[LAK on r²SCAN geometries] a-InGaZnO4 obtained at a quenching rate of 3 K ps⁻¹, hydroxyl's H at interstitial H (charge -1; with two electrons trapped on metals) (remark: such values missed their lab check, which had only other elements; a learned potential made the glass; some sites may ionize in a larger cell; some sites aren't minima in HSE06; most sites include a lasting rearrangement of the glass; most sites are probably less stable than at charge +1): ²H nuclear quadrupole coupling constant C_Q (mean absolute value, 28 sites) = 0.235 MHz, smallest absolute ²H quadrupole coupling constant C_Q among 28 sites = 0.130 MHz, largest absolute ²H quadrupole coupling constant C_Q among 28 sites = 0.312 MHz, site-to-site variation in the absolute ²H quadrupole coupling constant C_Q (1σ, 28 sites) = 0.049 MHz, ²H quadrupole coupling e²qQ/h (C_Q), average magnitude over the 3 sites with the H-bearing O bonded to 1 Ga and 1 Zn = 0.226 MHz, ²H quadrupole coupling e²qQ/h (C_Q), average magnitude over the 3 sites with the H-bearing O bonded to 2 In and 1 Zn = 0.222 MHz